First-principles data

Crystal, System, Theory, Remark, Result
amorphous In-Ga-Zn oxide (In:Ga:Zn = 2:1:3), "Zn atom (bonded to 4 O; 2.73 Å from the defect) at an O vacancy (charge +2; the missing O was bonded to 2 Ga and 1 Zn; nearest metals Ga at 1.4 Å, Zn at 2.2 Å, Ga at 2.5 Å, Zn at 2.7 Å and Zn at 2.8 Å)", HSE06 on r2SCAN geometries, such values missed their lab check; a learned potential made the glass; includes a lasting rearrangement of the glass, ⁶⁷Zn quadrupole coupling constant (C_Q) -16.1 MHz
amorphous Ga-Zn oxide (Ga:Zn = 1:5), "Zn atom (bonded to 4 O at 1.88 to 2.10 Å) (the higher in coupling of 2 such), defect-free, quenched sample 5", LAK on r2SCAN geometries, "such values missed their lab check; a learned potential made the glass; the sign means little, as η is near 1", ⁶⁷Zn quadrupole coupling constant (C_Q) 24.6 MHz
amorphous oxide of In and Zn in the atomic ratio 1:5, "Zn atom (bonded to 4 O; 2.64 Å from the defect) at interstitial H (charge +1; as a hydroxyl; nearest metals In at 2.5 Å, Zn at 2.5 Å, Zn at 2.6 Å, Zn at 2.8 Å and Zn at 2.8 Å)", HSE06 on r2SCAN geometries, such values missed their lab check; a learned potential made the glass; includes a lasting rearrangement of the glass, ⁶⁷Zn quadrupole coupling constant (C_Q) 23.6 MHz
non-crystalline In–Ga–Zn oxide with [In]:[Ga]:[Zn] = 1:3:2, "Zn atom (bonded to 5 O; to 4 O without the defect; 2.34 Å from the defect) at interstitial H (charge -1; as a hydroxyl; nearest metals Zn at 2.3 Å, Zn at 2.4 Å, Ga at 2.6 Å, In at 2.6 Å and In at 3.0 Å)", r²SCAN, "such values missed their lab check; a learned potential made the glass; metals trap two of the electrons, and in HSE06 such forms are almost never as stable as charge +1", ⁶⁷Zn quadrupole coupling constant (C_Q) -16.3 MHz; quadrupolar asymmetry parameter η_Q 0.79
amorphous oxide of In and Zn in the atomic ratio 1:3, "Zn atom (bonded to 5 O at 2.02 to 2.10 Å), quenched, defect-free, sample ID 7", r2SCAN with semicore states, such values missed their lab check; a learned potential made the glass, ⁶⁷Zn quadrupole coupling constant (C_Q) 18.0 MHz
amorphous In-Ga-Zn oxide (In:Ga:Zn = 1:1:4), "Zn atom (bonded to 4 O; to 5 O without the defect; 2.37 Å from the defect) at an O vacancy with one H 3.8 Å away (charge -1; as H on metal; the missing O was bonded to 1 In, 1 Ga and 2 Zn; the metals nearest to the vacant site are Zn at 1.6 Å, In at 1.6 Å, Zn at 2.1 Å, Zn at 2.4 Å and Ga at 2.9 Å)", HSE06 on r2SCAN geometries, "such values missed their lab check; a learned potential made the glass; it may ionize in a larger cell; metals trap two of the electrons, and in HSE06 such forms are almost never as stable as charge +1", ⁶⁷Zn quadrupole coupling constant (C_Q) 20.8 MHz
amorphous oxide of In and Zn in the atomic ratio 1:2, "Zn atom (bonded to 4 O; 3.95 Å from the defect) at an O vacancy with one H 2.9 Å away (charge -1; as H on metal; the missing O was bonded to 4 Zn; the metals nearest to the vacant site are Zn at 1.5 Å, Zn at 1.6 Å, Zn at 1.8 Å, Zn at 2.3 Å and Zn at 3.2 Å)", HSE06 on r2SCAN geometries, "such values missed their lab check; a learned potential made the glass; it may ionize in a larger cell; metals trap two of the electrons, and in HSE06 such forms are almost never as stable as charge +1", ⁶⁷Zn quadrupole coupling constant (C_Q) -31.0 MHz
amorphous oxide of Ga and Zn in the atomic ratio 2:1, "Zn atom (bonded to 4 O; to 5 O without the defect; 2.46 Å from the defect) at an O vacancy holding two H (charge 0; as two H on metals; the missing O was bonded to 2 Ga and 2 Zn; nearest metals Ga at 2.2 Å, Ga at 2.4 Å, Zn at 2.5 Å, Zn at 2.6 Å and Ga at 3.6 Å)", LAK on r2SCAN geometries, such values missed their lab check; a learned potential made the glass, ⁶⁷Zn quadrupole coupling constant (C_Q) -24.1 MHz
non-crystalline In–Ga–Zn oxide with [In]:[Ga]:[Zn] = 1:3:6, "Zn atom (bonded to 4 O at 1.93 to 1.98 Å), quenched, defect-free, sample ID 6", LAK on r2SCAN geometries, such values missed their lab check; a learned potential made the glass, ⁶⁷Zn quadrupole coupling constant (C_Q) -15.9 MHz
amorphous Ga-Zn oxide (Ga:Zn = 1:2), "Zn atom (bonded to 4 O; 3.58 Å from the defect) at an O vacancy holding one H (charge +1; as H on metal; the missing O was bonded to 1 Ga and 2 Zn; nearest metals Ga at 1.8 Å, Zn at 1.9 Å, Zn at 2.4 Å, Zn at 3.3 Å and Zn at 3.4 Å)", r²SCAN, such values missed their lab check; a learned potential made the glass, ⁶⁷Zn quadrupole coupling constant (C_Q) -24.1 MHz; quadrupolar asymmetry parameter η_Q 0.63
non-crystalline In–Ga–Zn oxide with [In]:[Ga]:[Zn] = 2:1:2, "Zn atom (bonded to 4 O; 3.69 Å from the defect) (the lower in coupling of 2 such) at an O vacancy (charge 0; the missing O was bonded to 1 In and 3 Zn; nearest metals Zn at 1.5 Å, In at 1.9 Å, Zn at 2.3 Å, Zn at 2.5 Å and Zn at 3.7 Å)", r²SCAN, such values missed their lab check; a learned potential made the glass, ⁶⁷Zn quadrupole coupling constant (C_Q) -24.4 MHz; quadrupolar asymmetry parameter η_Q 0.82
non-crystalline In–Ga–Zn oxide with [In]:[Ga]:[Zn] = 1:1:2, "Zn atom (bonded to 5 O and 1 H; to 4 O without the defect; 1.91 Å from the defect) at interstitial H (charge -1; as H on metal; nearest metals Zn at 1.6 Å, Zn at 1.9 Å, Ga at 2.5 Å, Zn at 2.6 Å and Ga at 3.0 Å)", HSE06 on r2SCAN geometries, "such values missed their lab check; a learned potential made the glass; usually not the lowest form at this charge; the sign means little, as η is near 1", ⁶⁷Zn quadrupole coupling constant (C_Q) 9.9 MHz
amorphous In-Ga-Zn oxide (In:Ga:Zn = 3:2:1), "Zn atom (bonded to 5 O; 3.85 Å from the defect) at an O vacancy holding two H (charge +2; as one H on metal and a hydroxyl; the missing O was bonded to 2 In and 1 Ga; nearest metals In at 2.0 Å, In at 2.1 Å, Ga at 2.8 Å, Ga at 3.0 Å and Ga at 3.4 Å)", HSE06 on r2SCAN geometries, such values missed their lab check; a learned potential made the glass, ⁶⁷Zn quadrupole coupling constant (C_Q) 21.7 MHz
non-crystalline In–Ga–Zn oxide with [In]:[Ga]:[Zn] = 5:1:3, "Zn atom (neighbours O at 1.90, 1.91, 2.02 and 2.04 Å; nearest metal Zn at 2.86 Å; 2.56 Å from the defect) at interstitial H (charge +1; as a hydroxyl; nearest metals Zn at 2.3 Å, Zn at 2.4 Å, Zn at 2.6 Å, In at 2.8 Å and Zn at 3.0 Å)", r²SCAN, such values missed their lab check; a learned potential made the glass, ⁶⁷Zn quadrupole coupling constant (C_Q) -21.0 MHz; quadrupolar asymmetry parameter η_Q 0.62
amorphous oxide of Ga and Zn in the atomic ratio 1:1, "Zn atom (bonded to 4 O at 1.90 to 2.01 Å), quenched, defect-free, sample ID 7", LAK on r2SCAN geometries, such values missed their lab check; a learned potential made the glass, ⁶⁷Zn quadrupole coupling constant (C_Q) 22.4 MHz
amorphous Ga-Zn oxide (Ga:Zn = 5:1), "Zn atom (bonded to 3 O; to 4 O without the defect; 2.64 Å from the defect) at an O vacancy holding one H (charge +1; as H on metal; the missing O was bonded to 2 Ga and 1 Zn; nearest metals Ga at 2.0 Å, Ga at 2.0 Å, Zn at 2.6 Å, Ga at 3.1 Å and Ga at 3.3 Å)", r²SCAN, such values missed their lab check; a learned potential made the glass, ⁶⁷Zn quadrupole coupling constant (C_Q) 42.6 MHz; quadrupolar asymmetry parameter η_Q 0.78
amorphous In-Ga-Zn oxide (In:Ga:Zn = 5:1:6), "Zn atom (bonded to 4 O at 1.90 to 1.98 Å), defect-free, quenched sample 6", LAK on r2SCAN geometries, such values missed their lab check; a learned potential made the glass, ⁶⁷Zn quadrupole coupling constant (C_Q) 18.5 MHz
amorphous In-Zn oxide (In:Zn = 1:1), "Zn atom (neighbours O at 1.89, 2.00, 2.00 and 2.03 Å; nearest metal In at 3.01 Å; 2.49 Å from the defect) at interstitial H (charge +1; as a hydroxyl; nearest metals Zn at 2.5 Å, Zn at 2.5 Å, In at 2.7 Å, In at 3.0 Å and In at 3.0 Å)", r²SCAN, such values missed their lab check; a learned potential made the glass, ⁶⁷Zn quadrupole coupling constant (C_Q) -21.4 MHz; quadrupolar asymmetry parameter η_Q 0.33
amorphous InGaZnO4 (cooled at 3 K/ps), "Zn atom (bonded to 4 O; 3.16 Å from the defect) at an O vacancy with one H 4.4 Å away (charge +1; as H on metal; the missing O was bonded to 2 Ga and 1 Zn; the metals nearest to the vacant site are Ga at 1.8 Å, Ga at 2.0 Å, Zn at 2.7 Å, Zn at 2.9 Å and Zn at 3.2 Å)", HSE06 on r2SCAN geometries, such values missed their lab check; a learned potential made the glass, ⁶⁷Zn quadrupole coupling constant (C_Q) -19.5 MHz
amorphous oxide of In and Zn in the atomic ratio 2:1, "Zn atom (bonded to 5 O; to 4 O without the defect; 3.22 Å from the defect) at an O vacancy holding one H (charge -1; as H on metal; the missing O was bonded to 3 In; nearest metals In at 1.8 Å, In at 2.0 Å, In at 3.0 Å, In at 3.5 Å and Zn at 3.5 Å)", r²SCAN, "such values missed their lab check; a learned potential made the glass; it may ionize in a larger cell; metals trap two of the electrons, and in HSE06 such forms are almost never as stable as charge +1; includes a lasting rearrangement of the glass", ⁶⁷Zn quadrupole coupling constant (C_Q) -17.8 MHz; quadrupolar asymmetry parameter η_Q 0.73
non-crystalline In–Ga–Zn oxide with [In]:[Ga]:[Zn] = 1:4:1, "Zn atom (bonded to 5 O at 1.95 to 2.42 Å), quenched, defect-free, sample ID 6", r2SCAN with semicore states, such values missed their lab check; a learned potential made the glass, ⁶⁷Zn quadrupole coupling constant (C_Q) 20.2 MHz